Simulation summary

At the HSE06 level, W on Ga's site with added H near the interface of amorphous Al2O3 on β-Ga2O3(-201) (depth 0.3 Å in β-Ga2O3 (from interface 1)) (remark: one site in one model; one charge is only metastable; includes a wider rearrangement of the stack; its depth differs with its charge; not checked against measurements) shows an E(0/-2) − EV(β-Ga2O3) of 4.52 eV and an E(-2/-3) − EV(β-Ga2O3) of 4.53 eV.

According to TASK, Sn on Ga's site with added H near the interface of amorphous SiO2 on β-Ga2O3(-201) (depth 2.6 Å in β-Ga2O3 (from interface 1)) (remark: one site in one model; a metastable level in HSE06; its depth differs with its charge; the same calculation in HSE06 missed its lab check) has an E(+2/+1) − EV(β-Ga2O3) of 3.04 eV.